DFT results

Formula & Space group & Case & Functional & Remark & Result \\
\hline
clean Si(100)-p(2×2) with buckled dimers & - & N atom (in C2H6N; bonded to 2 C, and to Si of the surface) of the adsorbed product of the step Ti(NMe2)4 → Ti(NMe2)3* + NMe2*, adsorbed at an areal density of 0.85/nm² & PBEsol ΔSCF on r2SCAN+rVV10 geometries & not checked against measurements; the product may have lower forms & ΔBE(N 1s) vs. N bonded to 2 C and Ti in Ti(NMe2)4(g) 0.41 eV \\
zinc-blende ZnSe & F-43m & N on Se's site next to a vacancy of Se, charge +1, atom: N with 4 Zn at 1.91 to 1.99 Å, part of the defect & PBEsol ΔSCF on r2SCAN geometries & such values missed their lab check & N 1s BE shift referenced to the nitrogen-on-selenium defect with charge -1 0.69 eV \\
bare Ru(0001) & - & N atom (bonded to 2 H and C, and to Ru of the surface) of intact adsorbed (3-aminopropyl)triethoxysilane, coverage 0.63 per nm² & RPBE ΔSCF on r2SCAN+rVV10 geometries & not checked against measurements & core-level N 1s binding-energy shift (relative to N bonded to 2 H and C in gaseous APTES, after adding the adsorbate-free surface's work function) 0.11 eV \\
α-cristobalite SiO2(101) with 4.9 single silanols per nm² & - & N atom (in a molecule with no bond to the surface; bonded to H, N and C; accepting an H bond from O) of intact adsorbed tBuNHNH2, coverage 0.61 per nm² & PBEsol ΔSCF on r2SCAN+rVV10 geometries & not checked against measurements & core-level N 1s binding-energy shift (relative to N bonded to H, N and C in gaseous tBuNHNH2) 0.92 eV \\
Al$_{0.25}$Ga$_{0.75}$N/Si$_3$N$_4$ heterostructure formed on the polar surfaces of Al$_{0.25}$Ga$_{0.75}$N & - & N atom (bonded to 1 N at 1.51 Å and 2 Si at 1.80 to 1.90 Å; 3.1 Å from the defect's centre; 2.2 Å into the amorphous Si3N4 from the interface at the N face (000-1) of Al0.25Ga0.75N) at an N dangling bond (backed by two Ga and one Al) (charge +1; 0.6 Å into the Al0.25Ga0.75N from the interface at the N face (000-1) of Al0.25Ga0.75N) in a stack & PBEsol ΔSCF on HSE06 geometries & atoms' shifts narrowly missed their lab check; one small model of the interface; the defect has rebonded away from its first site; includes this model's interface dipole & N 1s binding energy minus its average over interior sites of the Al$_{0.25}$Ga$_{0.75}$N without the defect 2.00 eV; initial-state contribution to the N 1s core-level shift relative to the mean line position inside defect-free Al$_{0.25}$Ga$_{0.75}$N 1.74 eV; core-hole relaxation part of the N 1s chemical shift with respect to the mean line inside the defect-free Al$_{0.25}$Ga$_{0.75}$N 0.26 eV \\
clean Ta(110) & - & N atom (bonded to H and 2 Si, and to Ta of the surface) of intact adsorbed SiMe3(NHSiMe3), adsorbed at an areal density of 0.81/nm² & r2SCAN ΔSCF on r2SCAN+rVV10 geometries & not checked against measurements & core-level N 1s binding-energy shift (relative to N bonded to H and 2 Si in gaseous SiMe3(NHSiMe3), after adding the adsorbate-free surface's work function) 0.66 eV; initial-state part of the N 1s shift (relative to N bonded to H and 2 Si in gaseous SiMe3(NHSiMe3), after adding the adsorbate-free surface's work function) 3.08 eV; final-state (screening) part of the N 1s shift (relative to N bonded to H and 2 Si in gaseous SiMe3(NHSiMe3), after adding the adsorbate-free surface's work function) -2.42 eV \\
wurtzite GaN & P6$_3$mc & (Be$_{Ga}$ + Ge$_{Ga}$) complex, charge 0, atom: N with 1 Ge at 1.86 Å, 1 Be at 1.93 Å and 2 Ga at 1.97 Å, 1.9 Å from the defect & HSE06 ΔSCF on r2SCAN geometries & such values missed their lab check & ΔE$_B$(N 1s) relative to the perfect crystal 0.15 eV \\
monoclinic HfO$_2$(001) hydroxylated to 7.6 bridged OH groups/nm² & - & N atom (in C11H24N3Zr; bonded to 2 C and Zr) of reacted ZrCp(NMe2)3 (turned into C11H24N3Zr (with H from the slab, on Hf and O)), adsorbed at an areal density of 0.95/nm² & PBEsol ΔSCF on r2SCAN+rVV10 geometries & not checked against measurements; other products may be lower & core-electron binding-energy shift, N 1s, relative to N bonded to 2 C and Zr in ZrCp(NMe2)3 gas, averaged over 3 such sites -0.23 eV \\
bare Al(111) & - & N atom (bonded to 2 C and Si, and to Al of the surface) of intact adsorbed SiMe2(NMe2)2, coverage 0.91 per nm² & r2SCAN ΔSCF on r2SCAN+rVV10 geometries & not checked against measurements; the hole is probably overscreened in this small cell & vacuum-referenced N 1s binding-energy shift (work function of the adsorbate-free surface added) vs. gas-phase SiMe2(NMe2)2 (N bonded to 2 C and Si) 0.49 eV; final-state (screening) part of the N 1s shift (relative to N bonded to 2 C and Si in gaseous SiMe2(NMe2)2, after adding the adsorbate-free surface's work function) -2.28 eV \\
0.5 ML O(3-fold hollow)/W(110)-(2×1) & - & N atom (in C6H18N3Ti; bonded to 2 C and Ti, and to W of the surface) of the adsorbed product of the step Ti(NMe2)4 → Ti(NMe2)3* + NMe2*, adsorbed at an areal density of 0.88/nm² & PBEsol ΔSCF on r2SCAN+rVV10 geometries & not checked against measurements; the product may have lower forms & N 1s binding energy shift with respect to N bound to 2 C and one Ti in gas-phase TDMAT (work function of the adsorbate-free surface added) 0.59 eV \\
Al$_{0.25}$Ga$_{0.75}$N/SiO$_2$ heterostructure formed on the polar surfaces of Al$_{0.25}$Ga$_{0.75}$N & - & N atom (bonded to 1 Al at 1.88 Å and 3 Ga at 1.92 to 1.95 Å; 3.4 Å from the defect's centre; 3.9 Å into the Al0.25Ga0.75N from the interface at the metal face (0001) of Al0.25Ga0.75N) at a Ga dangling bond (backed by three N) with Si in place of the Ga (charge 0; 0.5 Å into the Al0.25Ga0.75N from the interface at the metal face (0001) of Al0.25Ga0.75N) in a stack & PBEsol ΔSCF on HSE06 geometries & atoms' shifts narrowly missed their lab check; one small model of the interface & N 1s core-level shift (CLS) referenced to the same atom in the defect-free cell -0.03 eV; N 1s binding-energy shift excluding final-state screening, vs. the same atom with no defect -0.06 eV; final-state (screening) contribution to the N 1s binding energy shift relative to the same atom in the defect-free structure 0.03 eV \\
ZrHfO$_4$ & Pc & (Ga$_{Hf}$ + N$_{O}$) complex, polar orthorhombic phase, Hf and Zr in alternate (001) planes, charge +2, on the O site with 2 Hf at 2.12 to 2.24 Å and 2 Zr at 2.15 to 2.26 Å, atom: N with 2 O at 1.44 to 1.47 Å, 1 Ga at 1.96 Å and 2 Zr at 2.44 to 2.84 Å, part of the defect & r2SCAN ΔSCF & such values missed their lab check & N 1s BE shift referenced to the nitrogen-on-oxygen defect with charge -1 6.37 eV; N 1s BE shift due to initial-state effects, relative to the N-on-O defect at q = -1 5.88 eV; final-state component of the N 1s CLS (vs. N_O with q = -1) 0.49 eV \\
monoclinic ZrO$_2$($\bar{1}$11) hydroxylated to 4.5 bridged OH groups/nm² & - & N atom (bonded to 3 C; one of 2 alike) of intact adsorbed 1,3-dimethylimidazol-2-ylidene, adsorbed at an areal density of 0.75/nm² & r2SCAN ΔSCF on r2SCAN+rVV10 geometries & not checked against measurements; a bond of the surface opens & chemical shift of the N 1s binding energy relative to N bonded to 3 C in gaseous IMe 0.00 eV; initial-state part of the N 1s shift (relative to N bonded to 3 C in gaseous IMe) 1.21 eV; final-state (screening) part of the N 1s shift (relative to N bonded to 3 C in gaseous IMe) -1.21 eV \\
OH-terminated amorphous Ta$_2$O$_5$ (4.7 OH nm⁻²) & - & N atom (in C6H16HfN2; bonded to 2 C and Hf; one of 2 alike) of the adsorbed product of the step O-H* + O-Hf(NEtMe)3* → (O)2Hf(NEtMe)2* + HNEtMe (earlier: Hf(NEtMe)4 binds at O-H and loses NEtMe as HNEtMe), adsorbed at an areal density of 0.79/nm² & r2SCAN ΔSCF on r2SCAN+rVV10 geometries & not checked against measurements; one small patch, and a learned potential made the glass; the surface is metastable, as it has a lower form; the product may have lower forms & ΔBE(N 1s) relative to N bonded to 2 C and 1 Hf in Hf(NEtMe)4(g) -0.33 eV; initial-state component of the N 1s XPS chemical shift relative to nitrogen bonded to 2 C and Hf in gaseous tetrakis(ethylmethylamido)hafnium 0.38 eV; relaxation contribution to the N 1s chemical shift, referenced to N bonded to 2 C and one Hf in the free Hf(NEtMe)4 molecule -0.71 eV \\
Si$_2$N$_2$O-on-silicon system with (001) substrate orientation & - & N atom (bonded to 1 H at 1.03 Å and 3 Si at 1.83 to 1.93 Å; 4.6 Å from the defect's centre; 4.7 Å into the amorphous Si2N2O from the other interface) at an O vacancy (charge +2; 2.8 Å into the amorphous Si2N2O from the interface) in a stack & HSE06 ΔSCF & atoms' shifts narrowly missed their lab check; one small model of the interface & N 1s core-level shift (CLS) referenced to the same atom in the defect-free cell 2.53 eV \\
GaN/Si$_3$N$_4$ heterostructure formed on the polar surfaces of GaN & - & N atom (bonded to 2 Si at 1.74 to 1.75 Å and 1 Ga at 1.97 Å; 0.0 Å from the defect's centre; 1.3 Å into the amorphous Si3N4 from the interface at the Ga face (0001) of GaN) at an N dangling bond (backed by two Si and one Ga) (charge 0; spin moment 1 μB; 1.3 Å into the amorphous Si3N4 from the interface at the Ga face (0001) of GaN) in a stack & r2SCAN ΔSCF on HSE06 geometries & atoms' shifts narrowly missed their lab check; one small model of the interface; the mean of any spin-split line; the carrier is trapped on other atoms nearby & N 1s core-level shift (CLS) referenced to the same atom in the defect-free cell -1.77 eV \\
bare GaAs(110) & - & N atom (bonded to 2 C and Ta; one of 4 alike) of intact adsorbed Ta(NMe2)5, coverage 0.74 per nm² & r2SCAN ΔSCF on r2SCAN+rVV10 geometries & not checked against measurements & ΔBE(N 1s) referenced to N with 2 C neighbors and one Ta neighbor in gaseous Ta(NMe2)5, 5-atom average -0.03 eV; initial-state effect on the N 1s CLBE shift, referenced to N bonded to 2 C and Ta in Ta(NMe2)5 vapor, mean over 5 such atoms 1.33 eV; ΔE$_{FS}$(N 1s) relative to N bonded to 2 C and Ta in gaseous Ta(NMe2)5, mean over 5 such atoms -1.36 eV \\
bare β-Ga2O3(010) & - & N atom (in NH2; bonded to 2 H, and to 2 Ga of the surface) of the adsorbed product of the step NH3 → NH2* + H* (NH3 dissociates at a bond to H), coverage 0.73 per nm² & r2SCAN ΔSCF on r2SCAN+rVV10 geometries & not checked against measurements; the surface is metastable, as it has a lower form; the product may have lower forms & shift in N 1s core ionisation energy relative to nitrogen attached to 3 H in NH$_3$ gas -0.22 eV; N 1s CLS in the initial-state approximation, relative to N bonded to 3 H in an isolated NH$_3$ molecule 2.53 eV; core-hole screening part of the N 1s CLS relative to N coordinated to 3 H in an isolated NH$_3$ molecule -2.75 eV \\
clean Pd(111) & - & N atom (bonded to 2 C, and to Pd of the surface) of intact adsorbed pyridine, adsorbed at an areal density of 0.95/nm² & PBEsol ΔSCF on r2SCAN+rVV10 geometries & not checked against measurements & core-level N 1s binding-energy shift (relative to N bonded to 2 C in gaseous pyridine, after adding the adsorbate-free surface's work function) -1.32 eV \\
amorphous HfO2 between TiN(001) electrodes & - & N atom (bonded to 4 Ti at 1.98 to 2.09 Å; 2.2 Å from the defect's centre; in the electrode's outer plane) at a Ti vacancy (in the electrode's outer plane) in a stack & r2SCAN ΔSCF & atoms' shifts narrowly missed their lab check; one small model of the interface; the stack has a lower, rebuilt form & N 1s core-level shift (CLS) referenced to the same atom in the defect-free cell -0.68 eV \\
clean Rh(111) & - & N atom (bonded to 2 C and Al, and to Rh of the surface; one of 3 alike) of intact adsorbed Al(NMe2)3, adsorbed at an areal density of 1.01/nm² & RPBE ΔSCF on r2SCAN+rVV10 geometries & not checked against measurements & core-level N 1s binding-energy shift (relative to N bonded to 2 C and Al in gaseous Al(NMe2)3, after adding the adsorbate-free surface's work function) 0.21 eV \\
TaN(100) (cubic, clean, distorted) & - & N atom (in C12H30N4W; bonded to 2 C and W) of reacted W(NtBu)2(NMe2)2 (split into C10H24N3W (on N and Ta) and C2H6N (on Ta)), adsorbed at an areal density of 0.65/nm² & RPBE ΔSCF on r2SCAN+rVV10 geometries & not checked against measurements; the thin slab distorts; the surface is metastable, as it has a lower form; the slab is probably too thin, so it may be 0.4 eV off; other products may be lower; the hole is probably overscreened in this small cell & core-level N 1s binding-energy shift (relative to N bonded to 2 C and W in gaseous W(NtBu)2(NMe2)2, after adding the adsorbate-free surface's work function) -1.26 eV \\
wurtzite AlN & P63mc & Ga on Al's site next to a vacancy of N, charge +3, atom: N with 1 Ga at 1.86 Å and 3 Al at 1.89 to 1.93 Å, 1.9 Å from the defect & r2SCAN ΔSCF & such values missed their lab check & ΔE$_B$(N 1s) relative to the perfect crystal 1.72 eV; initial-state component of the nitrogen 1s XPS chemical shift, referenced to the defect-free host 1.97 eV; final-state contribution to the N 1s core-level shift relative to the perfect crystal -0.25 eV \\
clean (100)-oriented MgO surface & - & N atom (bonded to 2 C and Zr, and to Mg of the surface; N-C 1.46 Å, N-Zr 2.17 Å, N-surface Mg 2.29 Å; one of 2 alike) of intact adsorbed Zr(NMe2)4, adsorbed at an areal density of 0.71/nm² & PBEsol ΔSCF on r2SCAN+rVV10 geometries & not checked against measurements & binding-energy shift of the N 1s photoelectron peak relative to the N site bonded to 2 C and Zr in the gas-phase TDMAZ precursor -0.53 eV \\